DFT results

Calculations on ZrAgGa2 (P4/mmm) (at 3 GPa) with HSE06 hybrid DFT yield a volume of 17.2 Å³/atom.